Computed values

Mg3Cd2ZnO6 (space group C2/m, no. 12) / AM05 / mean electron mass 0.22 electron masses